Calculated properties

Calculations on RuRh2In3 in P4/mmm with LDA yield an average DOS within approximately ±0.2 eV of the Fermi level of 0.364 states/eV per atom.
With WC, we obtain for LiAgCrO$_{4}$ in I-4 (+2.4% uniaxial deformation along [001]) a mean atomic volume of 14.4 A^3/atom.
With r2SCAN+SOC, we obtain for Y$_{2}$GeC in P6$_{3}$/mmc an average DOS within approximately ±0.2 eV of the Fermi level of 0.195 states/eV per atom.
Calculations on SrSc$_{2}$FeO$_{6}$ in R-3 with PBEsol yield an average DOS within approximately ±0.2 eV of the Fermi level of 0.557 states/eV per atom, a spin polarization near the Fermi level of -100 % and a maximum spin magnetic moment on a single atom of 1.707 Bohr magnetons.
With LDA, we obtain for ZnGa$_{2}$SnN$_{4}$ in Pm a directional harmonic mean hole mass ⟨1/m$_{h}$*⟩⁻¹ of 0.324 m_e.
Calculations on Pd$_{7}$Tl in Fm-3m with r2SCAN+D3(BJ) yield a mean atomic volume of 15.4 A^3/atom.
Calculations on C$_{10}$H$_{16}$N$_{2}$S$_{2}$ in P-1 (1 GPa) with HSE06+D3 yield a mean atomic volume of 9.1 A^3/atom.
With HSE06, we obtain for Zr$_{2}$HfCu$_{3}$ in P4/mmm (remark: doubtful: the cells may be in different spin or electronic states, so their differences needn't come from the stated change) an average DOS within approximately ±0.2 eV of the Fermi level of 1.010 states/eV per atom.
With PET-MAD-S 1.6 (machine-learned potential), we obtain for In$_{2}$Cu$_{3}$SnSb$_{3}$ in Cm (+1.5% uniaxial deformation along [010]) an E$_{strain}$ of 0.364 meV/atom and a uniaxial stress (+ tensile, − compressive) of 0.256 GPa.
Calculations on Cd$_{2}$Pb in Fm-3m (in the Mg$_{2}$Pb lattice) with PET-OMat-S (machine-learned potential) yield a frequency of the lowest Γ-point optical mode (negative values denote imaginary frequencies) of 80.63 cm-1.
Calculations on VSi$_{2}$C$_{3}$ in Cmc2$_{1}$ (Cmc21 site ordering, fraction of unlike pairs = 44%) with r2SCAN yield a formation energy per atom of -0.11 eV per atom.
Calculations on C16H22N2O4S in P1 (at 2 GPa) with r2SCAN+D3(BJ) yield a directional harmonic mean hole mass ⟨1/m$_{h}$*⟩⁻¹ of 1.042 m_e.
With SevenNet-l3i5 (machine-learned potential), we obtain for CaGa2SiO6 in Cc a mean atomic volume of 11.6 A^3/atom.
Calculations on SrLa2HfO6 in R-3 with MACE-MPA-0+D3(BJ) (machine-learned potential) yield a B$_{0}$ of 94 GPa.
Calculations on MgCd3SeTe3 in Cm with r2SCAN yield a formation energy per atom of -0.74 eV per atom.
Calculations on cubic TaC (-2.4% (111) biaxial strain) with HSE12 yield an average DOS within approximately ±0.2 eV of the Fermi level of 0.232 states/eV per atom, a mean carrier speed at the Fermi energy of 12.67 10⁵ m/s, an E$_{strain}$ of 29.12 meV/atom and a mean in-plane normal stress in the tension-positive convention of -18.33 GPa.